DFT results

Q: What does GGA-PBE give for CoMn<sub>3</sub>YB (P6/mmm)?
A: The energy of formation is -0.13 eV per atom.